First-principles data

atomic O adsorbed on Rh(111) precovered with 7.6 O per nm², 1.57 nm² cell
functional: rev-vdW-DF2
remark: the search may have missed a lower arrangement of the layer
nearest surface Rh distance from adsorbate O: 1.97 angstrom